Simulation summary

Within one-shot HSE06 on r2SCAN+rVV10 orbitals and geometries, an isolated slab with 6 metal-atom layers built from bulk P21/c HfO2 in the (001) orientation (2×1 cell, bare, Al–F codoped (1 Al for Hf, 1 F for O) per 53 Å² cell, dopants in the middle layers) (remark: not checked against measurements; the k-mesh can miss a band edge) is found to have an ionisation energy (mean of both faces) of 8.18 eV, an electron affinity (mean of both faces) of 2.79 eV and a theoretical band gap (counting any surface states) of 5.39 eV.
Within transition-state theory on HSE06-D3(BJ)//r2SCAN+rVV10, the reaction O-SiH2(NHtBu)* + O3 → O-SiH(NHtBu)(OOOH)* (oxidant's insertion; following O-H* + SiH2(NHtBu)2 → O-SiH2(NHtBu)* + tBuNH2; the grafted Si is bonded to one O of the surface) on α-cristobalite SiO2(101) with single silanols (one OH per surface Si) at 4.9 per nm² (A = 1.63 nm² per surface cell) (remark: not checked against measurements; one determinant describes ozone poorly) is found to have a log10 of the rate constant of crossing the barrier in s⁻¹ (from the adsorbed state, 300 °C) of 9.8 and a log10 of the rate constant of crossing the barrier in s⁻¹ (from the adsorbed state, 400 °C) of 10.1.